Compound, Symmetry, System, Method, Remark, Substitution energy [eV]
InAl₃P₃As, P1, "gallium on the aluminum site (site 2 of 3), 1-in-12 replacement", HSE06, doubtful: it includes the strain energy of another functional's geometry, 0.4